Calculated properties

r²SCAN predicts that B-type Dy2O3 has an isochoric specific heat at 298 K of 0.273 J/(g K).
r²SCAN+U predicts that Bi2FeInO6 in R3 has a highest phonon frequency of 636 cm-1, a mean phonon frequency of 286 cm-1, a Debye temperature of the mean phonon frequency of 548 K, a widest phonon gap of 25 cm-1, a zero point energy of 53.2 meV/atom and an isochoric specific heat at 298 K of 0.303 J/(g K).
r²SCAN+rVV10 predicts that SiF4 in I-43m (remark: without LO-TO splitting) has a top optical phonon of 978 cm⁻¹.
r²SCAN+U gives CoFeF5 in Immm (remark: without LO-TO splitting) a top optical phonon of 662 cm⁻¹.
r²SCAN+rVV10 predicts that the barium zinc hafnium sulfide Ba2ZnHfS5 in Cmc2_1, no. 36 (at 300 K) has a median free path (heat carriers) of 26 nm, a median speed (heat carriers) of 2.0 km/s and a median lifetime (heat carriers) of 12 ps.
r²SCAN predicts that Li2AlO(BO3) in P2_1/c, no. 14 has an isochoric specific heat at 298 K of 1.07 J/(g K).
r²SCAN+rVV10 gives the barium lanthanum sulfide Ba3LaS4 in P2/c, no. 13 (at 600 K) (remark: metallic, and in good metals electrons carry most of the heat; the lattice part leaves out scattering by electrons, so may be too high) a lattice thermal conductivity (a) of 3.6 W/(m K), a lattice thermal conductivity (b) of 3.6 W/(m K) and a lattice thermal conductivity (c) of 3.7 W/(m K).
r²SCAN+U gives CaMnP2O7 in P-1 a rms displacement at 298 K (P, a) of 0.072 Å, a rms displacement at 298 K (P, b) of 0.079 Å, a rms displacement at 298 K (P, c) of 0.070 Å, a rms displacement at 298 K (O, a) of 0.095 Å, a rms displacement at 298 K (O, b) of 0.103 Å and a rms displacement at 298 K (O, c) of 0.092 Å.